Simulation summary

At the DFT (r2SCAN) level, rhombohedral copper nickel chromium selenide (Cu2NiCr3Se8) in R-3m shows a minimum Cu–Se interatomic distance of 2.36 Å, a minimum Ni–Se interatomic distance of 2.46 Å and a minimum Cr–Se interatomic distance of 2.50 Å. According to DFT (r2SCAN), monoclinic manganese arsenide (Mn5As) in C2/m has an average Bader volume per Mn atom of 13.2 Å³ and an average Bader volume per As atom of 19.6 Å³.